Computed values

Ba3SrTe4 (space group No. 221)
functional: PBE
hole effective mass mh* harmonically averaged over directions: 0.366 m0